Crystal; Space group; Case; Theory; Computed band gap E_g [eV]
ScBiSe; P4/nmm; (110) surface, 5.4 Å film; HSE06; 0.00